2H-NbTe$_2$, isolated sheet, layer number N = 1 by BEEF-vdW → DOS within ~0.2 eV of E$_F$ 1.069 states/eV per atom
TiZr$_4$N$_5$ in I4/m, (110) slab, 15.1-Å-thick slab by hybrid DFT (HSE06) → DOS within ~0.2 eV of E$_F$ 0.317 states/eV per atom
GeTe in P3m1, isolated sheet, 3-layer-thick film by vdW-DF-C09 → DOS within ~0.2 eV of E$_F$ 0.140 states/eV per atom
GaNiV$_4$ in Cmmm by HISS → DOS within ~0.2 eV of E$_F$ 0.501 states/eV per atom